DFT results

In experiments on AgCl (Fm-3m), the band gap is 3.33 eV.
Q: What does TASK give for CsCl-type silver(I) chloride?
A: The calculated band gap is 2.2 eV.

Task: estimate the LDA result for Na₂H₂OTe (No. 6).
Answer: hole effective mass m_h* harmonically averaged over directions 0.665 m_0

Task: estimate the GGA-PBEsol result for YAlO3 (R-3c) (+1.12% shear strain between [0001] and [1-100]) (remark: without LO-TO splitting).
Answer: ω_max(Γ) 763 cm-1

Q: What does r²SCAN give for cubic antiperovskite PbCa₃O ([110] axis strained uniaxially by +1%)?
A: The calculated band gap is 0.2 eV.

Q: What does GGA-PBEsol give for CoCdO₂ (No. 115) ([110] axis strained uniaxially by +1%)?
A: The cell volume per atom is 13 Å3/atom.

Q: What does LAK give for ordered InSb₀.₂As₀.₈ (No. 8) (remark: doubtful: so small a gap may close between the k-points)?
A: The calculated band gap is 0.1 eV.

Q: What does PET-MAD-S 1.6 (machine-learned potential) give for HgZnSeTe (R3m) (-3% biaxial strain in the (10-10) plane)?
A: The energy relative to the unstrained structure is 12.97 meV/atom and the average in-plane stress (σ_xx + σ_yy)/2 (tensile > 0) is -2.462 GPa.

Task: estimate the PET-OMat-S (machine-learned potential) result for Sn₂Y₃Ca₃ (No. 47).
Answer: bulk elastic modulus 37 GPa

Task: estimate the GGA-PBE result for ordered PdGe₀.₅Si₀.₅ (No. 26).
Answer: cell volume per atom 16 Å3/atom

Task: estimate the GGA-PBE result for ordered AlP₀.₇₅As₀.₂₅ (No. 8) (under biaxial strain of +3.6% in the (001) plane, other dimensions fixed).
Answer: calculated lowest direct bandgap 1.710 eV

Q: What does HSE give for a two-dimensional crystal of SnTiZrSe₆ (in-plane strain: +2.4%, biaxial)?
A: The valence band maximum below the vacuum level is 6.4 eV.

Q: What does GGA-PBE give for Co3Ni3Cd2N2 (Pmmm) (+3% uniaxial strain along [100])?
A: The net magnetic moment μ is 0.4 μ_B/atom.